With M08-SO, we obtain for CdPb₃Se₄ (Amm2) (remark: doubtful) an extinction coefficient at 589 nm of 0.000.